Calculated properties

Au2InAl3 (Fmm2)
functional: MACE-MPA-0 (machine-learned potential)
K0: 85 GPa

Mg2Pb (Fm-3m)
functional: AM05
K0: 36 GPa
experiment: bulk modulus 38.6 GPa (Voigt average from measured stiffnesses)

Sr2ScNbO6 (P4/mmm)
functional: SevenNet-l3i5+D3(BJ) (machine-learned potential)
K0: 152 GPa

ordered GaP0.5As0.5 (P3m1, no. 156)
functional: GFN1-xTB (tight binding)
K0: 63 GPa

ordered Co2Hf0.5Zr0.5Si2 (C2/m, no. 12)
functional: SevenNet-0 (machine-learned potential)
K0: 174 GPa

SnAl2Zr (Pmm2, no. 25)
functional: GGA-PBE
K0: 84 GPa

Mg3P2 (P-3m1)
functional: PET-OMAD-S (machine-learned potential)
K0: 62 GPa

TaFeN2 (P-6m2, no. 187)
functional: PET-OMat-S (machine-learned potential)
K0: 262 GPa